Task: estimate the SCAN result for cubic Mg₄SiGeO₈ (F-43m).
Answer: mean electron effective mass 0.38 m_e

Q: What does r2SCAN+D3(BJ) give for hexagonal Li₆InSn (P-6m2)?
A: The volume is 17.8 Å³/atom.